Computed values

Within r2SCAN+rVV10, C2/m AlWO4(20-1) on P-4m2 AlInAs2(100) [zincblende (110)] is found to have a work of separation of 0.704 J/m², a shortest interfacial contact distance of 1.81 Å and an interface dipole barrier of 0.698 eV.

trigonal CaCd₂As₂(0001)/cubic GaAs(111)B was studied in r2SCAN+rVV10, where its work of separation equals 1.09 J/m², its shortest interfacial contact distance equals 2.20 Å and its interface dipole barrier equals -0.121 eV.

Within r2SCAN+rVV10, trigonal ZrTe₂(0001)/cubic Cs₂TeCl₆(110) (remark: this method failed a lab check: work of separation) is found to have a work of separation of 0.142 J/m².

Within r2SCAN+rVV10, orthorhombic NiSi(111)/cubic NdSe(100) is found to have a work of separation of 2.06 J/m², a shortest interfacial contact distance of 2.39 Å and a Φ(NiSi) − Φ(NdSe) of 2.02 eV.